First-principles data

## hexagonal Ta2N in P-31m, No. 162
DFT (LDA) results
density of states within about 0.2 eV of the Fermi level: 0.350 states/eV per atom

## ordered In0.5Ga0.5P0.75Sb0.25 in Amm2, No. 38
DFT-PBEsol results
bulk modulus: 64 GPa

## Pb3Ge3WO12 in R3, -2% biaxial strain in the (0001) plane
DFT-PBEsol results
strain normal to the (0001) plane: 1.621 %

## Cs4HgNi3F12 in R-3m
DFT-PBEsol results
magnetic moment: 0.30 μB per atom